Calculated properties

1. tetragonal KAg2PSe4 (space group I-42m): r²SCAN+SOC spin splitting of the valence band 0.00 meV, linear spin-splitting coefficient for holes 0.10 eV Å, spin splitting of the conduction band 0.00 meV, conduction-band spin-splitting constant α 0.07 eV Å
2. orthorhombic Hf2WO4(PO4)2 (space group Pbcn): r²SCAN+SOC spin splitting of the valence band 0.00 meV, linear spin-splitting coefficient for holes 0.00 eV Å, spin splitting of the conduction band 0.00 meV, conduction-band spin-splitting constant α 0.00 eV Å
3. monoclinic TlAcGeS4 (space group P21/m): r²SCAN+SOC spin splitting of the valence band 0.00 meV, linear spin-splitting coefficient for holes 0.00 eV Å, spin splitting of the conduction band 0.00 meV, conduction-band spin-splitting constant α 0.00 eV Å
4. Fr2LaInCl6 (space group Fm-3m): r²SCAN+SOC spin splitting of the valence band 0.00 meV, linear spin-splitting coefficient for holes 0.00 eV Å, spin splitting of the conduction band 0.00 meV, conduction-band spin-splitting constant α 0.00 eV Å